Computed values

a collision-limit estimate on ωB97M-V//PBE0-D3(BJ) predicts that the gas-phase reaction ZrCl2(OH)2 → ZrCl2(OH) + OH (remark: not checked against measurements) has a log10 of an upper bound on the high-pressure rate constant in s⁻¹ at 200 °C of -40.2, a log10 of an upper bound on the high-pressure rate constant in s⁻¹ at 300 °C of -30.2 and a log10 of an upper bound on the high-pressure rate constant in s⁻¹ at 400 °C of -23.2.